DFT results

crystal  symmetry  functional  electron effective mass m* [mₑ]
ScNbO4  Pc  DFT-LDA  1.62